DFT results

| Crystal | Case | Functional | Remark | Variation of the average electric potential at the HfSe2 atomic positions, measured from the corresponding polar-layer average [V] |
|---|---|---|---|---|
| van der Waals heterostructure of monolayer HfSe2 on polar monolayer In2Te3 (α-In2Se3 structure) | switching-induced change, dipole away from HfSe2 to toward HfSe2, 2×2/√3×√3R30° cell, polar layer strained | rev-vdW-DF2 with spin-orbit coupling | not checked against measurements; rough, as the gap is nearly or fully closed | 0.460 |